DFT results

Within r²SCAN+rVV10, monoclinic iridium(III) iodide (C2/m, No. 12) is found to have a zz component of the Ir electric-field-gradient tensor in its principal axis system of 4.04 ×10²¹ V/m², an EFG asymmetry parameter η at the Ir site of 0.05, an Ir quadrupolar coupling magnitude of 79.6 MHz and a highest nuclear quadrupole resonance frequency of iridium of 39.8 MHz.
tetragonal MoPtTa2 (P4/mmm, No. 123) was studied in DFT (r2SCAN), where its zz component of the Ta electric-field-gradient tensor in its principal axis system equals -4.99 ×10²¹ V/m², its EFG asymmetry parameter η at the Ta site equals 0.34, its Ta quadrupolar coupling magnitude equals 383 MHz and its highest nuclear quadrupole resonance frequency of tantalum equals 81.0 MHz.
orthorhombic Hf2IrPt (Cmcm, No. 63) was studied in DFT (r2SCAN), where its zz component of the Ir electric-field-gradient tensor in its principal axis system equals -13.9 ×10²¹ V/m², its EFG asymmetry parameter η at the Ir site equals 0.81, its Ir quadrupolar coupling magnitude equals 275 MHz, its highest nuclear quadrupole resonance frequency of iridium equals 152 MHz, its zz component of the Pt electric-field-gradient tensor in its principal axis system equals 8.29 ×10²¹ V/m² and its EFG asymmetry parameter η at the Pt site equals 0.98.
Within DFT (r2SCAN), orthorhombic Fe2IrNi (Cmmm, No. 65) is found to have a zz component of the Ir electric-field-gradient tensor in its principal axis system of -10.9 ×10²¹ V/m², an EFG asymmetry parameter η at the Ir site of 0.66, an Ir quadrupolar coupling magnitude of 215 MHz and a highest nuclear quadrupole resonance frequency of iridium of 115 MHz.
Within DFT (r2SCAN), YOs4P12 (Im-3) is found to have a zz component of the Os electric-field-gradient tensor in its principal axis system of 22.1 ×10²¹ V/m², an EFG asymmetry parameter η at the Os site of 0.00, an Os quadrupolar coupling magnitude of 459 MHz and a highest nuclear quadrupole resonance frequency of osmium of 229 MHz.
Within DFT (r2SCAN), Sc2IrPd (P4/mmm) is found to have a zz component of the Ir electric-field-gradient tensor in its principal axis system of 5.32 ×10²¹ V/m² and an EFG asymmetry parameter η at the Ir site of 0.00.
rhombohedral AuLaSSb (R-3m, No. 166) was studied in r²SCAN+rVV10, where its zz component of the Au electric-field-gradient tensor in its principal axis system equals 19.7 ×10²¹ V/m² and its EFG asymmetry parameter η at the Au site equals 0.00.
Within DFT (r2SCAN), rhombohedral Ag2PdPt (R3m, No. 160) is found to have a zz component of the Pt electric-field-gradient tensor in its principal axis system of -3.01 ×10²¹ V/m² and an EFG asymmetry parameter η at the Pt site of 0.00.
hexagonal IrMgSiZn (P63mc, No. 186) was studied in DFT (r2SCAN), where its zz component of the Ir electric-field-gradient tensor in its principal axis system equals -4.13 ×10²¹ V/m² and its EFG asymmetry parameter η at the Ir site equals 0.00.
Ba3Pt2Sb3 (Cmcm) was studied in r²SCAN+rVV10, where its zz component of the Pt electric-field-gradient tensor in its principal axis system equals 33.0 ×10²¹ V/m² and its EFG asymmetry parameter η at the Pt site equals 0.27.
tetragonal AuBaGe3 (I4mm, No. 107) was studied in DFT (r2SCAN), where its zz component of the Au electric-field-gradient tensor in its principal axis system equals -2.75 ×10²¹ V/m² and its EFG asymmetry parameter η at the Au site equals 0.00.
Within DFT (r2SCAN), rhombohedral IrO6RuSr2 (R-3, No. 148) is found to have a zz component of the Ru electric-field-gradient tensor in its principal axis system of -0.50 ×10²¹ V/m².